Simulation summary

monoclinic SrCaAl2O5 (strontium calcium aluminum oxide) (Cm) by SevenNet-0 (machine-learned potential) → V/N 12 Å³/atom
tetragonal HfGeO4 (P4/nbm), neutral Ge-site vacancy, 48-atom cell by WC (remark: doubtful: the moment doesn't fit the electron count, so bands are partly filled on this k-mesh) → calculated widest band gap in the vicinity of the Fermi level 3.294 eV, calculated occupied-unoccupied gap 0.000 eV
tetragonal Co-Ni-Al compound Co3NiAl4 (P4/mmm) by r²SCAN → unit-cell parameter a 2.840 Å, c lattice constant 11.37 Å
theta-Al2O3, Re replacing Al (4-fold site), 6.25% Re by GGA-PBEsol → total magnetic moment per cell 2 Bohr magnetons, maximum site-projected spin moment 1.023 Bohr magnetons